ωB97M-V//r²SCAN+rVV10 run on methylated amorphous SiO2 with 2.8 Si-CH3/nm² and 1.4 OH/nm² (model of SiOCH), reaction O-H* + Mo(MeCp)(CO)2(NO) → O-Mo(CO)2(NO)* + MeCpH (Mo(MeCp)(CO)2(NO) = dicarbonyl(methylcyclopentadienyl)(nitrosyl)molybdenum), slab cell with a surface area of 1.45 nm² (remark: not checked against measurements; one patch of a glass that a learned potential made; the slab may have a lower form) finished: reaction energy (from the separated reactants to the adsorbed products) = 0.03 eV, reaction energy (from the separated reactants to the separated products) = 1.25 eV, reaction energy (from the separated reactants to the separated products, with the surface annealed) = 1.07 eV, desorption energy of the gaseous product = 1.22 eV
r²SCAN+rVV10//rev-vdW-DF2 run on Langmuir–Hinshelwood step HI* + Br* → HBr* + I* on the (110) surface of Mo precovered with 6.2 Br per nm², lateral cell area: 1.12 nm² (remark: not checked against measurements) finished: reaction energy (each species adsorbed separately) = 0.01 eV
optB88-vdW//rev-vdW-DF2 run on reaction Ru(dmbd)* + O* → Ru* + CH3C(CH2)C(CH3)CH2O* on Ru(10-15), dmbd: 2,3-dimethylbutadiene (remark: this method puts whole depositions too far uphill) finished: reaction energy (each species adsorbed separately) = 0.98 eV
r²SCAN+rVV10//rev-vdW-DF2 run on cleavage of fluorine from surface-bound AlCl3F, with AlCl3 and F both staying adsorbed, on Al3Ti(110) terminated by aluminum (remark: this method puts whole depositions too far uphill) finished: reaction energy (each species adsorbed separately) = 0.00 eV
rev-vdW-DF2 run on the reaction CH3C(C)NH2* → CH3C(C)NH* + H* on Rh(111) (remark: not checked against measurements) finished: reaction energy (each species adsorbed separately) = 0.20 eV
r²SCAN+rVV10 run on bare W(110), reaction MoF6 → MoF5* + F* at a full inhibitor layer of trimethoxy(propyl)silane (bound by Si(nPr)(OMe)3 → SiC5H13O2* + CH2O* + ½ H2; 2.0 per nm²), less one molecule per cell,, 1.48 nm² cell (remark: not checked against measurements; other bonds change too; the reference layer relaxed to a lower form) finished: reaction energy (from the separated reactants to the adsorbed products) = -4.95 eV
RPBE//rev-vdW-DF2 run on *C2H5 + *O → *C2H4 + *OH on Ir(111) (remark: not checked against measurements) finished: reaction energy (each species adsorbed separately) = 0.07 eV
r²SCAN+rVV10//rev-vdW-DF2 run on breakup of surface-bound CH2CH into surface-bound CH2C and H fragments on (021)-oriented, Si-terminated C49 TiSi2 (crystal axes chosen so that a < c < b) (remark: not checked against measurements) finished: reaction energy (each species adsorbed separately) = 0.17 eV
HSE06-D3(BJ)//r²SCAN+rVV10 run on a-Si3N4 with an areal density of 4.3 per nm² for NH2 and 4.3 per nm² for NH, reaction [C4H8O]* + Ru(dmbd)(CO)3 → [C4H8O]Ru(dmbd)(CO)2* + CO (Ru(dmbd)(CO)3 = tricarbonyl(2,3-dimethylbutadiene)ruthenium) at a full inhibitor layer of butanal (bound by butanal → C4H8O*; 0.9 per nm²), slab cell with a surface area of 1.16 nm² (remark: not checked against measurements; a spectator ligand has slipped on or left its metal; its edge-sharing tetrahedra may be unusually reactive; one patch of a glass that a learned potential made; the slab has a lower form) finished: reaction energy (from the separated reactants to the adsorbed products) = 1.63 eV, reaction energy (from the separated reactants to the separated products) = 1.87 eV